DFT results

With rev-vdW-DF2, we obtain for Mo(HBr)(NH)Br2 adsorbed on Mo/N-terminated β-Mo2N(001) (remark: some starts fell apart, so it may be short-lived) a closest Mo(ads)–N(surf) contact of 2.00 Å, a shortest bond from adsorbate Mo to surface Mo of 2.63 Å, a closest Br(ads)–Mo(surf) contact of 2.63 Å, a closest N(ads)–Mo(surf) contact of 2.12 Å, a max. Mo-Br bond length (adsorbate) of 2.90 Å and a r(Br–H) within the adsorbate of 1.45 Å.